Compound & Symmetry & System & Functional & Remark & net spin moment [μB/atom] & expt. \\
\hline
Fe3Co2PdNi6 & Pm & - & DFT (LDA) & - & 1.22 & - \\
trigonal MnRe$_{2}$O$_{8}$ (manganese perrhenate) & No. 164 & +1% equibiaxial strain in (0001) & DFT-HSE06 & not the ground state & 0.45 & - \\
rhombohedral Zr$_{2}$VFe$_{3}$ & No. 166 & 120° magnetic order & DFT-PBEsol & - & 0.00 & - \\
trigonal TiVSn$_{2}$S$_{8}$ & No. 164 & -2.4% equibiaxial strain in (0001) & rVV10 & - & 0.08 & - \\
tetragonal Rb$_{2}$VF$_{4}$ & No. 139 & 120° magnetic spiral & DFT-HSE06 & - & 0.00 & - \\
SbMnSe5 & P21/m & - & rVV10 & - & 0.42 & - \\
orthorhombic CoFe & No. 51 & - & HSE12 & not the ground state & 2.42 & CoFe (Pm-3m): saturation moment per atom 2.4 μB (nearly complete atomic order) \\
ErAgTe2 & P-421m & at 4 GPa & DFT-PBEsol & - & 0.69 & - \\